Q: What does GGA-PBEsol give for the (110) face of TiNiSb in F4̄3m (10.4 Å film)?
A: The workfunction is 4.42 eV.

Q: What does MVS give for MgMo₂Rh₃ in P4/mmm?
A: The DOS within ~0.4 eV of E_F is 0.645 states/eV per atom.

Q: What does GGA-PBEsol give for a lead dopant on a cobalt site in L21 Co₂FeAl (1 in 16)?
A: The unit-cell edge length a is 5.710 Å, the average nearest-neighbor distance at the 8-coordinate dopant site is 2.627 Å and the relative change in mean atomic volume is 4.516 %.

Task: estimate the PBEsol+DMFT result for a bismuth dopant on an arsenic site in Cu₃As₂O₈ in P1̄ (1 in 4) (remark: not the ground state).
Answer: highest long-lived on-site d-electron moment in the paramagnetic (PM) phase 0.897 μB and instantaneous d-shell moment (maximum over sites) 0.964 μB